{"compound": "alpha-cristobalite SiO2 (101) surface carrying 4.9 × 10¹⁴ single silanols/cm²", "system": "band of the Si-O stretch of OH bonded to Si (mixed with the bend of OH bonded to Si; motion of the slab's own bonds; 5 modes per cell) at the reacting site before the step O-H* + Hf(NEt2)4 → O-Hf(NEt2)3* + HNEt2, 1.6 nm² supercell", "method": "PBEsol", "remark": "not checked against measurements; rough, from few k-points", "infrared band strength per cell, summed over the two in-plane axes [km/mol]": 610}